Relaxed structures from a DFT study of C on Sb's site at the Ga core of the 90° Shockley partial in GaSb (F-43m)

They can include metastable forms and reference structures, such as a clean host or a free molecule. Learned potentials proposed many of the starting structures, and made any amorphous part.

The defect in the dipole's cell (CGa288Sb287, charge -1), relaxed in r2SCAN:
576
Lattice="21.2393 -21.3152 0.0118 23.7565 21.3152 -0.032 0 0 17.3492" pbc="T T T"
Sb 22.135 -18.216 0.007
Sb 24.498 -14.669 0.004
Sb 16.977 -14.635 0.007
Ga 19.489 -13.751 0.011
Ga 26.959 -13.722 0.007
Sb 19.445 -11.088 0.008
Sb 26.921 -11.079 0.004
Ga 21.956 -10.21 0.005
Sb 29.426 -7.564 -0.003
Sb 21.979 -7.549 0.006
Ga 24.487 -6.659 0.003
Ga 31.918 -6.701 0.018
Sb 24.599 -3.996 0.002
Sb 31.967 -4.049 0.017
Ga 27.112 -3.096 -0.006
Sb 19.982 -0.465 -0.005
Ga 8.599 0.35 0.022
Ga 1.272 0.44 0.019
Sb 22.841 3.102 -0.004
Sb 38.354 3.071 0.003
Sb 15.511 3.229 0.001
Ga 25.367 4.014 -0.005
Ga 40.855 4.02 -0.013
Ga 17.987 4.052 0.004
Sb 33.095 6.621 0.017
Sb 18.065 6.687 0.005
Sb 25.496 6.671 -0.003
Ga 20.548 7.567 -0.003
Ga 28.019 7.557 0.001
Ga 35.619 7.566 -0.021
Sb 13.123 10.174 -0.016
Sb 20.58 10.215 0.001
Sb 28.066 10.22 -0.005
Ga 15.606 11.043 0.026
Ga 23.067 11.116 -0.01
Ga 30.582 11.119 0.008
Sb 23.037 13.773 -0.012
Sb 30.569 13.784 -0.025
Ga 18.057 14.574 -0.015
Ga 25.533 14.666 -0.02
Ga 20.419 18.183 -0.018
Sb 3.826 -0.457 0.072
Ga 33.072 3.925 0.066
Sb 15.585 13.681 0.067
Ga 34.47 -3.258 0.19
Ga 14.931 0.671 0.349
Sb 34.989 -0.678 0.696
Ga 12.646 0.655 1.351
Sb 37.631 -0.65 1.919
Sb 13.222 -3.864 2.002
Sb 11.871 3.148 2.028
Sb 28.196 -14.646 2.149
Sb 30.627 -11.106 2.146
Ga 13.172 -6.549 2.091
Ga 15.842 -3.052 2.142
Sb 31.098 -0.493 2.121
Sb 23.708 -0.445 2.15
Ga 26.262 0.462 2.093
Ga 42.537 0.47 2.132
Ga 7.043 4.023 2.106
Ga 14.282 4.141 2.134
Sb 36.878 6.592 2.144
Ga 9.418 7.579 2.097
Sb 21.691 17.294 2.14
Ga 24.174 18.192 2.126
Sb 23.805 20.85 2.146
Sb 18.398 -18.194 2.175
Ga 20.892 -17.299 2.178
Sb 20.758 -14.645 2.176
Ga 15.659 -13.789 2.176
Ga 23.254 -13.766 2.17
Sb 15.645 -11.102 2.164
Sb 23.203 -11.107 2.171
Ga 33.126 -10.291 2.16
Ga 18.171 -10.205 2.176
Ga 25.691 -10.208 2.176
Ga 10.621 -10.146 2.187
Sb 33.115 -7.663 2.166
Sb 25.711 -7.553 2.173
Sb 10.631 -7.453 2.169
Sb 18.201 -7.531 2.181
Ga 20.729 -6.659 2.175
Ga 28.205 -6.674 2.164
Sb 5.481 -3.977 2.182
Sb 20.833 -3.994 2.172
Sb 28.294 -4.015 2.165
Ga 38.016 -3.266 2.17
Ga 30.791 -3.153 2.188
Ga 23.365 -3.095 2.162
Ga 7.982 -3.027 2.16
Sb 16.402 -0.436 2.247
Ga 5.106 0.442 2.242
Ga 18.89 0.442 2.204
Sb 4.601 3.085 2.167
Sb 19.141 3.099 2.175
Sb 26.626 3.108 2.152
Ga 36.935 3.878 2.161
Ga 21.635 4 2.171
Ga 29.199 3.973 2.16
Sb 29.292 6.648 2.161
Sb 21.76 6.656 2.167
Sb 14.35 6.752 2.169
Ga 31.838 7.516 2.203
Ga 16.844 7.559 2.175
Ga 24.257 7.565 2.166
Sb 16.857 10.193 2.189
Sb 24.306 10.224 2.164
Sb 31.868 10.209 2.173
Ga 19.333 11.09 2.17
Ga 26.811 11.12 2.162
Sb 19.299 13.738 2.169
Sb 26.798 13.782 2.155
Ga 21.776 14.64 2.158
Ga 29.313 14.676 2.153
Ga 35.59 -6.814 2.277
Sb 34.286 3.019 2.289
Sb 35.569 -4.182 2.378
Sb 7.693 -0.369 2.397
Ga 33.546 0.452 2.608
Sb 12.666 -0.392 3.874
Ga 12.071 -2.988 4.226
Sb 41.249 -0.46 4.242
Ga 29.862 0.451 4.241
Ga 38.668 0.463 4.2
Ga 10.669 4.095 4.228
Sb 22.137 -18.21 4.348
Sb 24.487 -14.665 4.343
Sb 16.972 -14.649 4.341
Ga 19.486 -13.761 4.343
Ga 26.97 -13.789 4.337
Sb 19.442 -11.098 4.341
Sb 26.911 -11.137 4.336
Ga 29.389 -10.259 4.321
Ga 14.393 -10.157 4.327
Ga 21.954 -10.22 4.34
Sb 21.98 -7.557 4.339
Sb 29.379 -7.624 4.331
Sb 14.407 -7.467 4.299
Ga 31.879 -6.85 4.334
Ga 24.482 -6.656 4.337
Sb 31.88 -4.231 4.33
Sb 24.583 -3.999 4.333
Ga 4.147 -3.121 4.347
Ga 27.093 -3.106 4.328
Sb 3.776 -0.465 4.347
Sb 27.37 -0.451 4.304
Ga 1.268 0.451 4.325
Sb 15.428 3.093 4.28
Sb 22.858 3.104 4.336
Sb 38.321 3.111 4.318
Sb 8.205 3.209 4.324
Ga 17.912 3.979 4.337
Ga 25.385 4.008 4.325
Ga 40.853 4.006 4.305
Sb 18.032 6.635 4.342
Sb 10.655 6.726 4.253
Sb 25.511 6.673 4.328
Ga 20.519 7.532 4.334
Ga 35.627 7.521 4.334
Ga 13.127 7.593 4.338
Ga 28.035 7.567 4.326
Sb 13.12 10.218 4.342
Sb 20.561 10.185 4.333
Sb 28.089 10.239 4.326
Ga 23.047 11.095 4.333
Ga 30.614 11.149 4.335
Sb 23.021 13.752 4.328
Sb 30.625 13.834 4.325
Ga 18.061 14.599 4.347
Ga 25.516 14.64 4.324
Sb 25.414 17.296 4.316
Ga 20.446 18.202 4.312
Ga 24.614 -17.315 4.35
Sb 11.878 -11.097 4.351
Ga 16.951 -6.609 4.353
Ga 9.392 -6.494 4.352
Sb 39.243 -4.066 4.36
Sb 17.034 -3.937 4.365
Sb 9.41 -3.787 4.351
Ga 19.604 -3.089 4.35
Sb 19.973 -0.442 4.428
Ga 15.146 0.419 4.398
Ga 22.523 0.452 4.363
Sb 30.427 3.068 4.357
Sb 33.089 6.602 4.405
Ga 15.621 11.031 4.367
Sb 15.609 13.66 4.407
Ga 34.291 -3.285 4.541
Ga 33.053 3.906 4.466
Ga 8.801 0.642 4.689
Sb 33.799 -0.689 5.066
Ga 11.078 0.636 5.702
Sb 31.145 -0.665 6.261
Sb 37.672 -0.498 6.43
Ga 42.515 0.454 6.422
Sb 11.814 3.128 6.377
Ga 9.43 7.562 6.445
Sb 18.37 -18.206 6.513
Ga 20.872 -17.313 6.518
Sb 20.745 -14.655 6.517
Sb 28.194 -14.638 6.526
Ga 23.244 -13.778 6.518
Ga 15.706 -13.737 6.51
Sb 15.669 -11.068 6.496
Sb 23.191 -11.119 6.513
Sb 30.632 -11.113 6.488
Ga 33.117 -10.256 6.522
Ga 10.621 -10.153 6.522
Ga 18.192 -10.193 6.511
Ga 25.68 -10.225 6.499
Sb 25.693 -7.573 6.505
Sb 33.11 -7.627 6.53
Sb 10.63 -7.462 6.522
Sb 18.22 -7.53 6.509
Ga 20.744 -6.659 6.509
Ga 28.186 -6.711 6.501
Ga 13.168 -6.557 6.489
Sb 28.244 -4.066 6.502
Sb 5.452 -4.013 6.515
Sb 20.845 -3.999 6.517
Sb 13.209 -3.87 6.483
Ga 30.737 -3.268 6.478
Ga 37.975 -3.165 6.506
Ga 23.378 -3.101 6.511
Sb 23.734 -0.453 6.522
Ga 26.245 0.479 6.497
Sb 4.601 3.099 6.511
Sb 19.111 3.086 6.511
Sb 26.608 3.123 6.506
Ga 7.053 4.034 6.536
Ga 14.297 3.994 6.468
Ga 21.622 3.985 6.501
Ga 29.16 4.011 6.497
Ga 37.04 4.008 6.53
Sb 14.328 6.646 6.486
Sb 21.751 6.647 6.503
Sb 29.277 6.674 6.505
Sb 36.944 6.68 6.51
Ga 16.812 7.521 6.512
Ga 24.254 7.548 6.498
Ga 31.815 7.555 6.541
Sb 16.844 10.164 6.534
Sb 24.301 10.208 6.498
Sb 31.859 10.234 6.516
Ga 19.327 11.059 6.504
Ga 26.808 11.099 6.497
Sb 19.307 13.707 6.5
Sb 26.785 13.759 6.493
Ga 21.773 14.646 6.496
Ga 29.296 14.645 6.497
Sb 21.692 17.306 6.494
Ga 24.177 18.204 6.502
Sb 23.828 20.865 6.468
Ga 35.598 -6.801 6.579
Sb 35.576 -4.169 6.646
Ga 7.944 -3.062 6.568
Ga 15.791 -3.009 6.557
Sb 7.348 -0.448 6.62
Ga 4.871 0.436 6.56
Ga 18.65 0.445 6.588
Sb 34.521 3.071 6.636
Sb 16.046 -0.349 6.753
Ga 35.242 0.497 6.942
Sb 11.082 -0.442 8.197
Ga 30.129 0.457 8.545
Sb 14.432 -7.511 8.644
Ga 11.707 -3.041 8.563
Sb 27.542 -0.454 8.598
Sb 41.394 -0.466 8.624
Ga 38.909 0.442 8.552
Sb 30.469 3.101 8.637
Ga 10.675 4.055 8.571
Sb 10.643 6.69 8.612
Sb 22.135 -18.216 8.69
Ga 24.617 -17.332 8.699
Sb 24.498 -14.669 8.686
Sb 16.976 -14.635 8.684
Ga 19.489 -13.751 8.687
Ga 26.96 -13.725 8.674
Sb 19.444 -11.088 8.684
Sb 26.921 -11.081 8.672
Sb 11.861 -11.045 8.721
Ga 14.398 -10.183 8.67
Ga 21.955 -10.21 8.682
Ga 29.413 -10.212 8.654
Sb 29.426 -7.565 8.669
Sb 21.979 -7.548 8.684
Ga 24.487 -6.659 8.678
Ga 31.917 -6.701 8.69
Ga 9.322 -6.603 8.702
Ga 16.965 -6.641 8.681
Sb 39.219 -4.099 8.652
Sb 17.031 -3.98 8.707
Sb 24.599 -3.996 8.679
Sb 31.967 -4.049 8.688
Ga 4.248 -3.109 8.739
Ga 19.599 -3.112 8.695
Ga 27.111 -3.096 8.67
Sb 19.979 -0.466 8.687
Ga 1.264 0.44 8.719
Ga 22.498 0.453 8.665
Sb 8.267 3.051 8.679
Sb 22.84 3.101 8.676
Sb 38.354 3.071 8.679
Sb 15.498 3.215 8.683
Ga 33.072 3.924 8.745
Ga 17.975 4.044 8.68
Ga 25.366 4.013 8.673
Ga 40.855 4.02 8.664
Sb 33.096 6.62 8.7
Sb 18.06 6.68 8.682
Sb 25.495 6.67 8.674
Ga 13.125 7.542 8.65
Ga 20.544 7.563 8.674
Ga 28.018 7.557 8.677
Ga 35.62 7.565 8.681
Sb 13.122 10.173 8.658
Sb 20.577 10.211 8.677
Sb 28.066 10.219 8.673
Ga 15.606 11.042 8.7
Ga 23.065 11.113 8.668
Ga 30.582 11.118 8.687
Sb 15.585 13.681 8.741
Sb 23.034 13.77 8.664
Sb 30.567 13.783 8.683
Ga 18.057 14.574 8.659
Ga 25.53 14.663 8.665
Sb 25.478 17.32 8.676
Ga 20.418 18.183 8.657
Sb 9.219 -3.953 8.816
Sb 3.815 -0.459 8.79
Ga 8.609 0.35 8.792
Ga 34.47 -3.258 8.86
Ga 14.895 0.658 9.039
Sb 34.989 -0.677 9.367
Ga 12.611 0.611 10.075
Sb 37.629 -0.651 10.592
Sb 11.867 3.13 10.713
Sb 28.192 -14.627 10.825
Ga 23.255 -13.766 10.85
Sb 15.647 -11.1 10.847
Sb 23.204 -11.108 10.846
Sb 30.627 -11.103 10.819
Ga 33.126 -10.289 10.834
Ga 25.692 -10.207 10.846
Sb 33.115 -7.661 10.839
Sb 25.713 -7.554 10.845
Ga 28.207 -6.674 10.837
Ga 13.14 -6.533 10.758
Sb 28.299 -4.016 10.838
Sb 13.06 -3.856 10.783
Ga 38.013 -3.267 10.841
Ga 23.374 -3.096 10.844
Sb 31.101 -0.494 10.796
Sb 23.714 -0.445 10.829
Ga 26.267 0.464 10.77
Ga 42.526 0.471 10.812
Sb 26.63 3.112 10.828
Ga 36.936 3.874 10.841
Ga 7.037 4.05 10.795
Ga 21.627 3.997 10.847
Ga 29.202 3.98 10.836
Ga 14.272 4.132 10.817
Sb 36.882 6.586 10.831
Sb 14.345 6.745 10.845
Sb 21.757 6.654 10.843
Sb 29.296 6.657 10.838
Ga 9.419 7.583 10.772
Ga 24.256 7.567 10.842
Sb 24.309 10.226 10.841
Ga 19.329 11.086 10.845
Ga 26.815 11.128 10.84
Sb 19.294 13.733 10.843
Sb 26.801 13.788 10.834
Ga 21.769 14.636 10.834
Sb 21.672 17.289 10.822
Ga 24.148 18.187 10.823
Sb 23.788 20.846 10.833
Sb 18.397 -18.193 10.852
Ga 20.891 -17.298 10.857
Sb 20.759 -14.645 10.851
Ga 15.66 -13.787 10.854
Ga 18.173 -10.206 10.855
Ga 10.598 -10.072 10.904
Sb 18.2 -7.534 10.864
Sb 10.587 -7.349 10.927
Ga 20.729 -6.662 10.855
Sb 5.611 -3.951 10.925
Sb 20.843 -3.997 10.862
Ga 30.795 -3.153 10.861
Ga 15.738 -3.055 10.868
Sb 16.363 -0.451 10.937
Ga 18.861 0.435 10.888
Sb 4.622 3.053 10.851
Sb 19.128 3.092 10.852
Ga 31.84 7.53 10.882
Ga 16.838 7.553 10.851
Sb 16.853 10.188 10.864
Sb 31.869 10.229 10.856
Ga 29.305 14.709 10.86
Ga 35.59 -6.814 10.95
Sb 35.566 -4.181 11.049
Ga 5.163 0.393 10.953
Sb 34.287 3.018 10.966
Sb 7.773 -0.471 11.166
Ga 8.27 -3.193 11.345
Ga 33.549 0.451 11.283
Sb 12.539 -0.571 12.544
Ga 11.411 -3.23 12.912
Sb 41.239 -0.462 12.918
Ga 29.867 0.453 12.916
Ga 38.662 0.458 12.876
Ga 10.68 4.108 12.906
Sb 10.659 6.737 12.929
Sb 22.145 -18.209 13.022
Ga 24.63 -17.329 13.023
Sb 24.491 -14.675 13.017
Sb 16.974 -14.649 13.016
Ga 19.488 -13.762 13.017
Ga 26.963 -13.773 13.01
Sb 11.876 -11.078 13.027
Sb 19.447 -11.101 13.016
Sb 26.908 -11.126 13.01
Ga 29.39 -10.257 12.995
Ga 21.957 -10.22 13.014
Ga 14.391 -10.139 13.002
Sb 21.984 -7.56 13.014
Sb 29.381 -7.623 13.005
Sb 14.383 -7.451 12.974
Ga 31.881 -6.849 13.008
Ga 24.486 -6.66 13.011
Ga 16.932 -6.614 13.029
Ga 9.374 -5.966 13.016
Sb 31.882 -4.231 13.005
Sb 39.229 -4.068 13.036
Sb 24.598 -4.002 13.007
C 9.348 -3.864 13.006
Sb 17.012 -3.942 13.04
Ga 4.159 -3.159 13.022
Ga 19.591 -3.089 13.025
Ga 27.104 -3.107 13.003
Sb 3.771 -0.495 13.021
Sb 27.377 -0.451 12.978
Ga 1.273 0.453 12.998
Ga 22.521 0.456 13.036
Sb 15.396 3.051 12.953
Sb 22.861 3.108 13.009
Sb 30.431 3.07 13.032
Sb 38.322 3.104 12.993
Sb 8.209 3.253 13.004
Ga 17.884 3.956 13.01
Ga 25.39 4.02 12.999
Ga 40.85 4.007 12.98
Sb 18.02 6.619 13.016
Sb 25.523 6.688 13.002
Ga 20.509 7.522 13.008
Ga 35.624 7.533 13.009
Ga 13.129 7.601 13.011
Ga 28.05 7.599 13
Sb 13.12 10.224 13.016
Sb 20.556 10.177 13.008
Sb 28.119 10.281 13
Ga 15.621 11.034 13.041
Ga 23.042 11.09 13.008
Ga 30.65 11.234 13.008
Sb 23.014 13.746 13.003
Sb 30.698 13.944 12.998
Ga 18.059 14.599 13.021
Ga 25.506 14.637 12.998
Sb 25.413 17.29 12.991
Ga 20.427 18.201 12.987
Sb 19.967 -0.442 13.102
Ga 15.031 0.353 13.065
Ga 33.054 3.91 13.14
Sb 33.09 6.607 13.079
Sb 15.607 13.661 13.081
Ga 34.293 -3.286 13.216
Ga 8.803 0.707 13.381
Sb 33.801 -0.69 13.741
Ga 11.088 0.659 14.359
Ga 8.257 -3.244 14.708
Sb 31.148 -0.666 14.936
Sb 10.579 -7.35 15.106
Sb 5.598 -3.986 15.115
Sb 13.06 -3.859 15.056
Sb 37.67 -0.499 15.107
Ga 42.509 0.455 15.093
Sb 11.831 3.139 15.051
Ga 14.307 4.006 15.136
Ga 9.43 7.57 15.119
Ga 29.29 14.679 15.139
Sb 23.819 20.864 15.132
Sb 18.37 -18.205 15.185
Ga 20.872 -17.313 15.188
Sb 20.746 -14.656 15.19
Sb 28.189 -14.61 15.2
Ga 23.246 -13.779 15.187
Ga 15.707 -13.735 15.182
Sb 15.671 -11.065 15.165
Sb 23.193 -11.119 15.186
Sb 30.632 -11.106 15.164
Ga 33.118 -10.253 15.197
Ga 18.194 -10.196 15.182
Ga 25.681 -10.224 15.178
Ga 10.597 -10.073 15.154
Sb 25.695 -7.573 15.181
Sb 33.11 -7.625 15.206
Sb 18.219 -7.534 15.176
Ga 20.744 -6.661 15.18
Ga 28.188 -6.711 15.176
Ga 13.132 -6.534 15.168
Sb 28.249 -4.066 15.179
Sb 20.859 -4.002 15.175
Ga 30.741 -3.268 15.154
Ga 37.971 -3.166 15.184
Ga 23.388 -3.102 15.177
Ga 15.696 -3.01 15.181
Sb 7.411 -0.598 15.204
Sb 23.74 -0.453 15.19
Ga 4.945 0.393 15.193
Ga 26.249 0.482 15.168
Sb 4.62 3.071 15.176
Sb 19.105 3.083 15.181
Sb 26.611 3.127 15.178
Ga 21.618 3.985 15.172
Ga 29.163 4.018 15.169
Ga 37.041 4.003 15.2
Ga 7.043 4.072 15.199
Sb 21.751 6.647 15.175
Sb 14.332 6.654 15.158
Sb 29.281 6.684 15.177
Sb 36.949 6.673 15.173
Ga 16.815 7.525 15.185
Ga 24.255 7.551 15.17
Ga 31.817 7.57 15.21
Sb 16.845 10.167 15.207
Sb 24.306 10.211 15.171
Sb 31.859 10.255 15.182
Ga 19.327 11.06 15.177
Ga 26.813 11.109 15.167
Sb 19.304 13.706 15.175
Sb 26.789 13.767 15.163
Ga 21.77 14.644 15.169
Sb 21.677 17.303 15.162
Ga 24.156 18.201 15.157
Ga 35.598 -6.801 15.255
Sb 35.573 -4.169 15.323
Ga 18.633 0.442 15.252
Sb 34.521 3.07 15.31
Sb 16.017 -0.357 15.409
Ga 35.241 0.496 15.619
Sb 11.092 -0.425 16.871
Sb 9.219 -3.949 17.228
Ga 11.715 -3.03 17.216
Ga 38.91 0.442 17.227
Ga 30.129 0.458 17.218
Ga 10.672 4.059 17.232
Ga 24.616 -17.332 17.347
Sb 11.86 -11.043 17.337
Ga 14.397 -10.181 17.335
Ga 29.413 -10.211 17.332
Sb 14.43 -7.508 17.301
Ga 9.325 -6.6 17.342
Ga 16.964 -6.641 17.343
Sb 39.219 -4.099 17.33
Sb 17.036 -3.98 17.309
Ga 4.258 -3.105 17.308
Ga 19.603 -3.112 17.334
Sb 27.541 -0.453 17.271
Sb 41.395 -0.466 17.298
Ga 22.5 0.454 17.329
Sb 8.261 3.052 17.311
Sb 30.468 3.101 17.309
Sb 10.642 6.693 17.284
Ga 13.125 7.543 17.323
Sb 25.485 17.324 17.303
